Calculated properties

[GGA-PBEsol] SrCdF₄ (space group R3̄m): lattice parameter along the a axis = 3.949 Å, c-axis lattice parameter = 19.21 Å
[GGA-PBEsol] Cs₂AgAlCl₆ (space group Fm3̄m): lattice parameter along the a axis = 10.10 Å
[GGA-PBE] In (space group I4/mmm), Ga substitutional, 6.25% Ga: lattice parameter along the a axis = 3.468 Å, c-axis lattice parameter = 4.450 Å, average distance from the impurity site to the 12 nearest atoms = 3.326 Å, ΔV/V (per-atom volumes) = -2.224 %
[GGA-PBE] ordered In₀.₅Al₀.₅N (space group P3m1): lattice parameter along the a axis = 3.347 Å, c-axis lattice parameter = 16.41 Å